{"compound": "Na1 Tl1", "system": "(001) surface slab, approximately 8 Å thick, with Ag on the outermost Na sites", "method": "GGA-PBEsol", "average nearest-neighbour interatomic distance [Å]": 2.995, "thickness between the outermost atoms [Å]": 5.873, "shortest interatomic distance between a substituted site and the remainder of the film [Å]": 2.899}
{"compound": "Sc1 Se1", "system": "(110) surface slab, approximately 12 Å thick, with S on the outermost Se sites", "method": "GGA-PBE", "average nearest-neighbour interatomic distance [Å]": 2.618, "thickness between the outermost atoms [Å]": 9.673, "shortest interatomic distance between a substituted site and the remainder of the film [Å]": 2.572}
{"compound": "ordered Mg0.75Zn0.25O(110) slab", "space_group": "P4/mmm", "system": "film thickness 8.5 Å", "method": "GGA-PBEsol", "average nearest-neighbour interatomic distance [Å]": 2.097, "slab thickness between the outermost nuclei [Å]": 6.479, "minimum nearest-neighbour distance [Å]": 2.078}
{"compound": "MgZrSb2", "space_group": "R-3m", "system": "(11-20) surface, 8.1 Å film", "method": "GGA-PBEsol", "average nearest-neighbour interatomic distance [Å]": 2.852, "slab thickness between the outermost nuclei [Å]": 6.766, "minimum nearest-neighbour distance [Å]": 2.801}
{"compound": "cuprite (Cu2O)", "system": "(111) surface plane, film thickness 7.3 Å", "method": "GGA-PBEsol", "average nearest-neighbour interatomic distance [Å]": 1.830, "slab thickness between the outermost nuclei [Å]": 6.176, "minimum nearest-neighbour distance [Å]": 1.813}
{"compound": "Mg2 O3 Zn1(100) slab", "space_group": "P2_1/m", "system": "film thickness 5.1 Å", "method": "LDA", "average nearest-neighbour interatomic distance [Å]": 1.872, "slab thickness between the outermost nuclei [Å]": 4.418, "minimum nearest-neighbour distance [Å]": 1.861}
{"compound": "fcc Pt(001) slab", "system": "film thickness 17.9 Å", "method": "GGA-PBE", "average nearest-neighbour interatomic distance [Å]": 2.787, "slab thickness between the outermost nuclei [Å]": 15.75, "minimum nearest-neighbour distance [Å]": 2.769}
{"compound": "ordered Ta0.5Nb0.5C(11-20) slab", "space_group": "P-6m2", "system": "film thickness 7.6 Å", "method": "GGA-PBEsol", "average nearest-neighbour interatomic distance [Å]": 2.129, "slab thickness between the outermost nuclei [Å]": 5.940, "minimum nearest-neighbour distance [Å]": 2.027}
{"compound": "Pb2 S3 Se1 Sn2", "system": "2D form", "method": "GGA-PBEsol", "average nearest-neighbour interatomic distance [Å]": 2.627, "thickness between the outermost atoms [Å]": 2.891, "cell parameter a [Å]": 5.888, "⟨dNN⟩ for S [Å]": 2.611, "⟨dNN⟩ for Se [Å]": 2.675}
{"compound": "Cu2 Pt1(100) slab", "space_group": "I4/mmm", "system": "film thickness 4.1 Å", "method": "GGA-PBEsol", "average nearest-neighbour interatomic distance [Å]": 2.481, "slab thickness between the outermost nuclei [Å]": 3.304, "minimum nearest-neighbour distance [Å]": 2.414}
{"compound": "Ga2 In1 Se3", "space_group": "Cm", "system": "2D form, layer number N = 1", "method": "r2SCAN+D3(BJ)", "average nearest-neighbour interatomic distance [Å]": 2.500, "thickness between the outermost atoms [Å]": 5.172, "cell parameter a [Å]": 3.833, "b [Å]": 19.94}
{"compound": "B1 Co2(101) slab", "space_group": "I4/mcm", "system": "film thickness 6.4 Å", "method": "GGA-PBEsol", "average nearest-neighbour interatomic distance [Å]": 2.032, "slab thickness between the outermost nuclei [Å]": 5.150, "minimum nearest-neighbour distance [Å]": 1.988}
{"compound": "In", "system": "(001) surface slab, approximately 11 Å thick, with Al on the outermost In sites", "method": "GGA-PBEsol", "average nearest-neighbour interatomic distance [Å]": 3.124, "thickness between the outermost atoms [Å]": 8.637, "shortest interatomic distance between a substituted site and the remainder of the film [Å]": 3.065}
{"compound": "C40 NbSi2", "space_group": "P6422", "system": "(0001) surface, 8.8 Å film", "method": "r²SCAN", "average nearest-neighbour interatomic distance [Å]": 2.568, "slab thickness between the outermost nuclei [Å]": 6.603, "minimum nearest-neighbour distance [Å]": 2.546}
{"compound": "2H beta-GaSe", "system": "2D form, layer number N = 1", "method": "PBE+D3(BJ)", "average nearest-neighbour interatomic distance [Å]": 2.469, "thickness between the outermost atoms [Å]": 4.834, "cell parameter a [Å]": 3.777}
{"compound": "Ni1 Si1", "system": "(100) surface slab, approximately 10 Å thick, with Ge on the outermost Si sites", "method": "GGA-PBEsol", "average nearest-neighbour interatomic distance [Å]": 2.288, "thickness between the outermost atoms [Å]": 9.608, "shortest interatomic distance between a substituted site and the remainder of the film [Å]": 2.390}
{"compound": "Sb2 Se2 Te1", "system": "2D form", "method": "GGA-PBEsol", "average nearest-neighbour interatomic distance [Å]": 2.738, "thickness between the outermost atoms [Å]": 6.693, "cell parameter a [Å]": 4.070, "b [Å]": 9.677, "Se–neighbour distance averaged over the 3 closest atoms [Å]": 2.811, "Te–neighbour distance averaged over the 3 closest atoms [Å]": 2.971}
{"compound": "FeB-type HfSi", "space_group": "Pnma", "system": "(100) surface, 13.7 Å film", "method": "r²SCAN", "average nearest-neighbour interatomic distance [Å]": 2.553, "slab thickness between the outermost nuclei [Å]": 12.06, "minimum nearest-neighbour distance [Å]": 2.422}
{"compound": "Ge1 O8 Sn2 Zn2(100) slab", "space_group": "C2/m", "system": "film thickness 5.2 Å", "method": "GGA-PBEsol", "average nearest-neighbour interatomic distance [Å]": 1.928, "slab thickness between the outermost nuclei [Å]": 3.305, "minimum nearest-neighbour distance [Å]": 1.871}
{"compound": "ordered Hf0.8Zr0.2N(010) slab", "space_group": "Immm", "system": "film thickness 4.5 Å", "method": "GGA-PBE", "average nearest-neighbour interatomic distance [Å]": 2.235, "slab thickness between the outermost nuclei [Å]": 2.468, "minimum nearest-neighbour distance [Å]": 2.200}
{"compound": "rock salt HfN(001) slab", "system": "film thickness 11.3 Å", "method": "GGA-PBEsol", "average nearest-neighbour interatomic distance [Å]": 2.208, "slab thickness between the outermost nuclei [Å]": 9.159, "minimum nearest-neighbour distance [Å]": 2.144}
{"compound": "B2 Co1 Ni1(010) slab", "space_group": "Amm2", "system": "film thickness 8.8 Å", "method": "GGA-PBE", "average nearest-neighbour interatomic distance [Å]": 1.922, "slab thickness between the outermost nuclei [Å]": 7.223, "minimum nearest-neighbour distance [Å]": 1.731}
{"compound": "ordered KCl0.6Br0.4(100) slab", "space_group": "C2/m", "system": "film thickness 6.6 Å", "method": "r²SCAN", "average nearest-neighbour interatomic distance [Å]": 2.985, "slab thickness between the outermost nuclei [Å]": 4.941, "minimum nearest-neighbour distance [Å]": 2.894}
{"compound": "As2 Cd1 Sn1(11-20) slab", "space_group": "R-3m", "system": "film thickness 4.0 Å", "method": "GGA-PBEsol", "average nearest-neighbour interatomic distance [Å]": 2.521, "slab thickness between the outermost nuclei [Å]": 3.408, "minimum nearest-neighbour distance [Å]": 2.483}
{"compound": "As1 K4 P1 Zn1(11-20) slab", "space_group": "R3m", "system": "film thickness 5.6 Å", "method": "GGA-PBEsol", "average nearest-neighbour interatomic distance [Å]": 2.742, "slab thickness between the outermost nuclei [Å]": 3.528, "minimum nearest-neighbour distance [Å]": 2.189}
{"compound": "Ag1 Au1 Pd1 Sn1(100) slab", "space_group": "Pmn2_1", "system": "film thickness 7.0 Å", "method": "GGA-PBEsol", "average nearest-neighbour interatomic distance [Å]": 2.825, "slab thickness between the outermost nuclei [Å]": 4.873, "minimum nearest-neighbour distance [Å]": 2.757}
{"compound": "HfGa2-type TiAl2(001) slab", "system": "film thickness 12.2 Å", "method": "GGA-PBE", "average nearest-neighbour interatomic distance [Å]": 2.734, "slab thickness between the outermost nuclei [Å]": 10.34, "minimum nearest-neighbour distance [Å]": 2.695}
{"compound": "L12 AuPd3(111) slab", "space_group": "Pm-3m", "system": "film thickness 9.1 Å", "method": "GGA-PBEsol", "average nearest-neighbour interatomic distance [Å]": 2.760, "slab thickness between the outermost nuclei [Å]": 6.911, "minimum nearest-neighbour distance [Å]": 2.755}
{"compound": "Ni1 Pt1 Si2", "system": "(010) surface slab, thickness t ≈ 12 Å (ordered-cell indices), Pd substitution at the outermost Pt sites", "method": "GGA-PBEsol", "average nearest-neighbour interatomic distance [Å]": 2.319, "thickness between the outermost atoms [Å]": 10.32, "shortest interatomic distance between a substituted site and the remainder of the film [Å]": 2.376}
{"compound": "S1 Se5 Ti1 Zr2", "space_group": "Cm", "system": "2D form, layer number N = 1", "method": "PBE+D3(BJ)", "average nearest-neighbour interatomic distance [Å]": 2.576, "thickness between the outermost atoms [Å]": 3.284, "cell parameter a [Å]": 3.656, "b [Å]": 18.98}
{"compound": "K4 P2 Zn1(11-20) slab", "space_group": "R-3m", "system": "film thickness 8.4 Å", "method": "GGA-PBEsol", "average nearest-neighbour interatomic distance [Å]": 2.742, "slab thickness between the outermost nuclei [Å]": 5.644, "minimum nearest-neighbour distance [Å]": 2.192}
{"compound": "C2 Hf1 Si1(11-20) slab", "space_group": "P3m1", "system": "film thickness 8.4 Å", "method": "r²SCAN", "average nearest-neighbour interatomic distance [Å]": 1.909, "slab thickness between the outermost nuclei [Å]": 7.055, "minimum nearest-neighbour distance [Å]": 1.781}